{"compound": "CdI2-type HfS2", "system": "Sr atom occupying a Hf lattice site (Sr_Hf), on 1 of 9 sublattice sites", "measured": "HfS2 (P-3m1): band gap 1.96 eV (n-type)", "method": "DFT-HSE06", "calculated widest gap in the density of states around EF [eV]": 1.844, "calculated electronic gap between occupied and empty levels [eV]": 0.000}
{"compound": "(010)-oriented Al5 As3 Sb2 surface", "space_group": "Cm, #8", "system": "film thickness 8.3 Å", "method": "DFT-HSE06", "electron affinity [eV]": 4.0}
{"compound": "BiIn3Sb2Te9", "space_group": "Cm", "system": "sheet, 1 layer", "method": "r²SCAN+D3(BJ)", "remark": "doubtful", "ionization potential [eV]": 5.3}
{"compound": "magnesium zinc selenide (Mg4ZnSe5)", "space_group": "R3m, #160", "method": "DFT-PBEsol", "bulk modulus K [GPa]": 51}
{"compound": "La2Co2B3C", "space_group": "P1", "method": "DFT-HSE06", "remark": "doubtful: it includes the strain energy of another functional's geometry", "alloy formation enthalpy from the Cc parent compounds LaCoC2 and LaCoB2 [meV/atom]": 15.16}
{"compound": "indium gallium nitride (In3GaN4)", "space_group": "R-3m, #166", "system": "(11-20) surface plane, film thickness 6.4 Å", "method": "optPBE-vdW", "calculated energy band gap [eV]": 0.0}
{"compound": "AlB2-type NbB2", "space_group": "P6/mmm, #191", "system": "Ga atom occupying a Nb lattice site (Ga_Nb), 12.5% Ga doping", "method": "DFT-r2SCAN", "density of electronic states g(E) within roughly 0.4 eV on either side of the Fermi level [states/eV per atom]": 0.351}
{"compound": "Y6P3TeSe2", "space_group": "P-1", "system": "S substituting for Se, 1 in 6", "method": "DFT-r2SCAN", "density of electronic states g(E) within roughly 0.4 eV on either side of the Fermi level [states/eV per atom]": 0.318}
{"compound": "barium copper zinc oxide (Ba2CuZnO4)", "space_group": "P4/mmm, #123", "system": "Sb atom occupying a Cu lattice site (Sb_Cu), on 1 of 4 sublattice sites", "method": "DFT-HSE06", "substitution energy E_sub [eV]": 0.3}
{"compound": "barium yttrium silver telluride (BaYAgTe3)", "space_group": "Cmcm, #63", "system": "As atom occupying a Te lattice site (As_Te) (3-fold site), on 1 of 18 sublattice sites", "method": "DFT-HSE06", "calculated widest gap in the density of states around EF [eV]": 1.315, "calculated electronic gap between occupied and empty levels [eV]": 0.000}
{"compound": "barium silver gold sulfide (BaAgAuS2)", "space_group": "C2/m, #12", "method": "B1WC", "calculated widest gap in the density of states around EF [eV]": 1.626, "calculated electronic gap between occupied and empty levels [eV]": 1.626}
{"compound": "indium gallium phosphide (In3Ga2P5)", "space_group": "I-4m2, #119", "system": "(100) surface plane, film thickness 8.0 Å", "method": "DFT-PBEsol", "surface formation energy [J/m^2]": 0.7}
{"compound": "As4 Si2 Sn1", "space_group": "P-42m, #111", "system": "neutral Si self-interstitial (Si_i), cell size N_atoms = 28", "method": "DFT-PBEsol", "density of electronic states g(E) within roughly 0.4 eV on either side of the Fermi level [states/eV per atom]": 0.149}
{"compound": "lead oxide (Pb2O3)", "space_group": "R-3, #148", "system": "(11-20) surface plane, film thickness 8.6 Å", "method": "PET-OMAD-S (machine-learned potential)", "surface formation energy [J/m^2]": 0.6}
{"compound": "RbNbCl6", "space_group": "R-3m", "system": "I substituting for Cl, 1 in 24", "method": "DFT-HSE06", "remark": "doubtful: it includes the strain energy of another functional's geometry", "substitution energy E_sub [eV]": 0.9}
{"compound": "Nb-Rh compound Nb7Rh", "space_group": "R-3m, #166", "system": "neutral H interstitial (H_i), 32-atom supercell, Nb-rich conditions", "method": "r²SCAN+SOC", "remark": "doubtful: it includes the strain energy of another functional's geometry", "formation enthalpy [eV]": -0.2}